First-principles data

According to PW91, ε-titanium hydride in I4/mmm (remark: doubtful: it includes the strain energy of another functional's geometry) has an energy relative to the fluorite phase of -2.24 meV per atom.